DFT results

Crystal; System; Theory; Remark; Result
SiMe2(NMe2)2 adsorbed on bare α-quartz SiO2(0001), closed by siloxane bridges; coverage 0.70 × 10¹⁴ cm⁻², molecular state; RPBE-D3//r²SCAN+rVV10; not checked against measurements; E_ads (negative for stable adsorption) -0.53 eV
EtOH adsorbed on Si(100)-(2×1), with one H on each dimer atom; coverage 0.85 per nm², intact; CCSD(T)-corrected RPA+rSE//r²SCAN+rVV10; not checked against measurements; E_ads (negative for stable adsorption) -0.31 eV
fluorinated wz-ZnO(101̄0) (11.9 F/nm²) with adsorbed WF₆; coverage 0.75 × 10¹⁴ cm⁻², molecular state; RPBE-D3//r²SCAN+rVV10; "not checked against measurements; the surface is metastable, as it has a lower form; at best metastable, as a reacted form is lower in r2SCAN+rVV10; a bond of the surface opens"; E_ads (negative for stable adsorption) 0.64 eV
B2H6 adsorbed on fluorinated monoclinic HfO2(-111), with 18.3 F per nm²; coverage 0.76 per nm², intact; r²SCAN+rVV10; "not checked against measurements; the surface is metastable, as it has a lower form"; E_ads (negative for stable adsorption) -0.38 eV
CO on unpassivated GaN(101̄0); coverage 1.01 × 10¹⁴ cm⁻², molecular state; HSE06-D3//r²SCAN+rVV10; not checked against measurements; E_ads (negative for stable adsorption) -0.71 eV
NH₃ on clean tetragonal SrTiO₃(001) with an outermost SrO layer; coverage 0.83 × 10¹⁴ cm⁻², molecular state; rev-vdW-DF2//r²SCAN+rVV10; the real surface's reconstruction is left out; E_ads (negative for stable adsorption) -0.65 eV
Mo(CO)₆ adsorbed on diamond(100)-(2×1) with one H on each dimer atom; coverage 0.99 × 10¹⁴ cm⁻², molecular state; rev-vdW-DF2//r²SCAN+rVV10; not checked against measurements; E_ads (negative for stable adsorption) -0.29 eV
HCOOH/Ir(211); -; optB88-vdW//rev-vdW-DF2; the same calculation in rev-vdW-DF2 missed its lab check; "adsorption energy (negative values indicate binding) -1.12 eV; E_f [H₂O(g)/CH₄(g)/H₂(g) reference] 0.78 eV"